Calculated properties

Within SevenNet-l3i5 (machine-learned potential), N substituting for O (site 1 of 4) in PbSrGeO4 (P2_12_12_1, orthorhombic) (substitution level 1/16) is found to have an energy of substitution of 4.65 eV.